Simulation summary

Si-Ge bond oxidation in an aqueous medium with HO2⁻ as the oxidant (SiGe represented by a SiH2F-GeH3 cluster), 1 M etchant, +3 explicit H2O, multi-step oxidation by PBE0-D3(BJ)/SMD//B3LYP-D4 (remark: this method missed its lab check; the change with temperature is unreliable; another path, with a much lower barrier, may be taken instead; ωB97M-V's barriers for Ge and SiGe are far above those from measured etch rates) => log10 of the per-bond transition state theory rate in s⁻¹ at 80 °C in 1 M etchant 8.3